According to PBEsol, nitrogen at the Σ7 (0001) twist grain boundary in hexagonal close-packed ruthenium (one solute per 1.33 nm² of boundary area) (remark: the same calculation in r2SCAN missed its lab check) has a segregation energy from an interstitial site in bulk Ru (negative if bound) (most stable site) of -1.51 eV.